Crystal	Symmetry	System	Theory	Remark	Net spin moment of the cell [μB]	Largest spin moment on one atom [μB]
SnF₄ (stannic fluoride)	#139	Al substituting for Sn, substituted fraction x = 1/5	PBE+D3(BJ)	-	1	0.241
Al₂CS	#156	Sn substituting for Al (4-fold site), substituted fraction x = 1/18	DFT (PBEsol)	doubtful: the moment doesn't fit the electron count, so bands are partly filled on this k-mesh	0.578	0.084